Simulation summary

According to ωB97M-V//r2SCAN+rVV10, tricarbonyl(2,3-dimethylbutadiene)ruthenium adsorbed on non-crystalline HfO2 with an areal fluorine density of 6.7 atoms nm⁻² (1.19 nm² surface unit cell) (remark: not checked against measurements; one patch of a glass that a learned potential made; the slab has a lower form) has a molecular adsorption energy (negative if bound) of -1.18 eV. At the rev-vdW-DF2//r2SCAN+rVV10 level, bis(acetylacetonato)dicarbonylruthenium adsorbed on a full inhibitor layer of acetic acid (bound by AcOH → C2H3O2* + ½ H2; 7.6 per nm²) on Ru(0001) (clean surface) (1.57 nm² surface unit cell) (remark: not checked against measurements) shows a molecular adsorption energy (negative if bound) of -0.43 eV.